HgZn$_{3}$SeTe$_{3}$ in Amm2, orthorhombic, In on the Zn site (next to 1 Se and 3 Te), 1 of 12 replaced / DFT (PBEsol) / substitutional energy: 0.79 eV
SnSi$_{2}$N$_{4}$ in Pm, monoclinic, Cr on the Si site (site 3 of 4), 1 of 8 replaced / DFT-LDA (remark: doubtful: it includes the strain energy of another functional's geometry) / substitutional energy: 3.10 eV
MgIrGe in P$\bar{6}$2m, hexagonal, Al on the Ge site (next to 3 Ir and 6 Mg), 1 of 9 replaced / DFT (PBEsol) / substitutional energy: 0.23 eV
Ga8As5Sb3 in Pmm2, Ge substituting for As (site 1 of 4), 1 in 10 / hybrid DFT (HSE06) (remark: doubtful: it includes the strain energy of another functional's geometry) / substitutional energy: 1.38 eV
SrCu2O4 in I41/a, Pt substituting for Cu, 1 in 8 / DFT (r2SCAN) / substitutional energy: 0.22 eV
Al$_{6}$As$_{5}$Sb in Pmm2, orthorhombic, Ge on the Al site (site 1 of 4), 1 of 12 replaced / DFT (PBEsol) / substitutional energy: 1.39 eV
Sc$_{3}$In$_{2}$Al in P4/mmm, tetragonal, Cd on the In site, 1 of 8 replaced / DFT (r2SCAN) / substitutional energy: 0.39 eV
M-type GdTaO$_{4}$, Bi on the Ta site, 1 of 4 replaced / DFT (PBEsol) / substitutional energy: 7.65 eV
Ag2 Be1 S4 Sn1 in I4̄, Ge_Sn defect, 1 of 4 replaced / DFT (PBEsol) / substitutional energy: 0.08 eV
Na2ScAgF6 in R3, O substituting for F (4-fold site), 1 in 24 / hybrid DFT (HSE06) / substitutional energy: 3.81 eV
Pt3Si in Pnma, Cu substituting for Pt (site 2 of 2), 1 in 24 / DFT (PBEsol) / substitutional energy: 0.46 eV
Sc$_{2}$FeSi$_{2}$ in C2/m, monoclinic, Al on the Si site (3-fold site), 1 of 12 replaced / DFT (r2SCAN) / substitutional energy: 1.21 eV
Ti$_{4}$Mn$_{3}$Rh in Pmmm, orthorhombic, Cu on the Mn site (site 1 of 2), 1 of 12 replaced / r2SCAN+rVV10 (remark: doubtful) / substitutional energy: 0.58 eV
Ti$_{4}$GaSn in P$\bar{6}$m2, hexagonal, Ge on the Ga site, 1 of 6 replaced / hybrid DFT (HSE06) / substitutional energy: -0.44 eV
BaIrGe3 in I4mm, Si substituting for Ge (4-fold site), 1 in 15 / optB88-vdW (remark: doubtful: it includes the strain energy of another functional's geometry) / substitutional energy: 0.04 eV
ZrNbO$_{4}$F in P222$_{1}$, orthorhombic, La on the Zr site, 1 of 4 replaced / DFT-LDA (remark: doubtful: it includes the strain energy of another functional's geometry) / substitutional energy: 2.37 eV
Y$_{8}$C$_{3}$NSe$_{4}$ in R$\bar{3}$m, rhombohedral, P on the Se site (site 1 of 2), 1 of 8 replaced / DFT (PBEsol) / substitutional energy: 1.18 eV
chalcopyrite CuInS$_{2}$ in I$\bar{4}$2d, tetragonal, Fe on the In site, 1 of 8 replaced / hybrid DFT (HSE06) (remark: doubtful: it includes the strain energy of another functional's geometry) / substitutional energy: 0.44 eV
PdSe2 in Pbca, Lu substituting for Pd, 1 in 8 / DFT (r2SCAN) (remark: doubtful: it includes the strain energy of another functional's geometry) / substitutional energy: -2.84 eV
Mn$_{2}$AlSi in P4/mmm, tetragonal, As on the Si site, 1 of 8 replaced / PET-OMat-S (machine-learned potential) / substitutional energy: 1.05 eV
A-site-ordered spinel CuInCr$_{4}$S$_{8}$, As on the S site (next to 3 Cr and 1 In), 1 of 16 replaced / DFT-LDA (remark: doubtful: it includes the strain energy of another functional's geometry) / substitutional energy: 1.95 eV
rhombohedral BaBiO3 in R-3, Zr substituting for Bi (site 1 of 2), 1 in 8 / DFT (PBEsol) / substitutional energy: -7.05 eV
La$_{2}$Ni$_{2}$SbP in P$\bar{6}$m2, hexagonal, Pt on the Ni site (next to 3 Sb), 1 of 8 replaced / WC (remark: doubtful: it includes the strain energy of another functional's geometry) / substitutional energy: -0.48 eV
Ge2SiC in Pm, In substituting for Si (next to 3 C), 1 in 6 / PBEsol+D3(BJ) (remark: doubtful: it includes the strain energy of another functional's geometry) / substitutional energy: 0.68 eV
In3O4 in I41/amd, Sn substituting for In (4-fold site), 1 in 12 / DFT (r2SCAN) / substitutional energy: 0.48 eV
Ta2VN3 in P-6m2, C substituting for N (next to 6 Ta), 1 in 12 / DFT (r2SCAN) / substitutional energy: 2.04 eV
1T-PtSe$_{2}$ in P$\bar{3}$m1, trigonal, Sc on the Pt site, 1 of 9 replaced / PET-OMat-S (machine-learned potential) (remark: doubtful: it includes the strain energy of another functional's geometry) / substitutional energy: -1.85 eV
Ca$_{3}$SiO in Imma, orthorhombic, Se on the Si site, 1 of 6 replaced / DFT (PBEsol) / substitutional energy: -0.73 eV
AgAlS$_{2}$ in P3m1, trigonal, As on the Ag site, 1 of 9 replaced / BEEF-vdW (remark: doubtful: it includes the strain energy of another functional's geometry) / substitutional energy: 1.51 eV
Ga$_{4}$NPAs$_{2}$ in I$\bar{4}$2m, tetragonal, Ge on the Ga site, 1 of 16 replaced / DFT (PBEsol) (remark: doubtful) / substitutional energy: 1.06 eV
Zr4Ni7Ge6 in Im-3m, Sb substituting for Ge, 1 in 12 / DFT-LDA (remark: doubtful: it includes the strain energy of another functional's geometry) / substitutional energy: 0.63 eV
In$_{4}$Ga$_{4}$P$_{3}$As$_{5}$ in P3m1, trigonal, Si on the Ga site (site 3 of 4), 1 of 12 replaced / r2SCAN+SOC (remark: doubtful) / substitutional energy: 1.56 eV